Calculated properties

the Ca8Pt7GeF48 (01-12) surface [R-3] was studied in DFT-r2SCAN, where its surface energy γ equals 0.38 J/m2.
the V20Si4C7As (001) surface [Cmm2] was studied in DFT-r2SCAN, where its surface energy γ equals 2.43 J/m2.
Within r²SCAN+U, a (21-31)-oriented surface of indium vanadium oxide In3VO6 [R-3] (remark: may be polar) is found to have a surface energy γ of 1.23 J/m2.
A (10-10)-oriented surface of scandium tin nitride Sc3SnN2 [P6_3/mmc] was studied in DFT-r2SCAN, where its surface energy γ equals 1.35 J/m2.
Within DFT-r2SCAN, a (22-1)-oriented surface of magnesium hafnium titanium oxide Mg16HfTi7O32 [C2] is found to have a surface energy γ of 1.20 J/m2.
Within DFT-r2SCAN, a (310)-oriented surface of zirconium silicide Zr3Si2 [P4/mbm] is found to have a surface energy γ of 2.14 J/m2.
Within DFT-r2SCAN, the (011) surface of K2FeC4O4 [Fddd] (no spin) (remark: perhaps lowered by a distortion) is found to have a surface energy γ of 0.17 J/m2.
Within r²SCAN+rVV10, the Ag8Cd3ZrGe4Te12Se4 (20-1) surface [Cm] (remark: perhaps lowered by a distortion) is found to have a surface energy γ of 0.33 J/m2.
A (116)-oriented surface of W2Mo3 intermetallic [I4/mmm] was studied in DFT-r2SCAN, where its surface energy γ equals 3.48 J/m2.
Within DFT-r2SCAN, a (100)-oriented surface of palladium bismuth arsenide Pd3Bi2As [Cmc2_1] is found to have a surface energy γ of 0.49 J/m2.
Within r²SCAN+rVV10, a (001)-oriented surface of platinum telluride PtTe5 [P2/m] is found to have a surface energy γ of 0.25 J/m2.
A (221)-oriented surface of hafnium oxide Hf4O [Cmce] was studied in DFT-r2SCAN, where its surface energy γ equals 2.01 J/m2.